First-principles data

Ge₂SiSe₆ in C2/c, #15 was studied in r2SCAN+rVV10, where its effective mass of electrons equals 0.61 m₀.
MnCo3Ga2 in P-3m1 was studied in r2SCAN meta-GGA, where its Mn-site V_zz equals -0.28 ×10²¹ V/m², its Mn-site field-gradient asymmetry parameter equals 0.00, its Mn quadrupolar coupling constant C_Q (absolute value) equals 2.27 MHz and its highest ν_NQR(Mn) equals 0.681 MHz.
C₂₂H₂₄Eu₂O₁₆ in P-1, #2 was studied in r2SCAN+rVV10 shifted to the HSE06 gap, where its calculated onset–gap separation (E_onset − E_gap) equals 0.05 eV, its optical absorption edge at 10 μm⁻¹ (direct transitions only) equals 5.89 eV, its α at 589 nm (direct transitions only) equals 0.00 per μm and its photovoltaic efficiency limit of a 0.5 μm film from direct optical transitions equals 10.7 %.
Ni₃Sr₄C₅ in C2/m, #12 was studied in r2SCAN meta-GGA, where its bulk modulus K equals 74 GPa.
silver tungsten oxide in Pnnm, #58 was studied in r2SCAN meta-GGA, where its ρ_calc equals 8.12 g/cm³. Experimentally, Ag2WO4 (high-temperature, Pnn2) has a density of 7.88 g/cm³.
Ba₂GeSb₄S₁₀ in P4₂/mbc, #135 was studied in r2SCAN+rVV10, where its electron effective mass in the ab plane equals 0.40 m₀ and its m_e* along c equals 0.65 m₀.
Within r2SCAN meta-GGA, WV in P4/nmm, #129 is found to have a volume-normalized absorption cross section of a small nanosphere in water (400–700 nm) of 11 μm²/μm³ and a volume-normalized absorption cross section of a small nanosphere in water (700–1350 nm) of 4.7 μm²/μm³.
FeSc₃La in Pm-3m, #221 was studied in r2SCAN meta-GGA, where its imaginary part of the interband dielectric function at 0.5 eV equals 65, its imaginary part of the interband dielectric function at 0.75 eV equals 26, its imaginary part of the interband dielectric function at 1 eV equals 19, its imaginary part of the interband dielectric function at 1.25 eV equals 19, its imaginary part of the interband dielectric function at 1.5 eV equals 19 and its imaginary part of the interband dielectric function at 2 eV equals 25.